According to DFT (r2SCAN), SiC [P6$_3$mc] (4H polytype, in shear on (0001) along [2-1-10], other stresses relaxed) has a bond distance r_Si–C (bond with the largest elongation, shear strain 0%) of 1.885 Å, a bond distance r_Si–C (bond with the largest elongation, shear strain 1.4%) of 1.890 Å, a bond distance r_Si–C (bond with the largest elongation, shear strain 3.5%) of 1.897 Å, a bond distance r_Si–C (bond with the largest elongation, shear strain 7%) of 1.909 Å, a bond distance r_Si–C (bond with the largest elongation, shear strain 10.5%) of 1.922 Å and a bond distance r_Si–C (bond with the largest elongation, shear strain 14%) of 1.935 Å.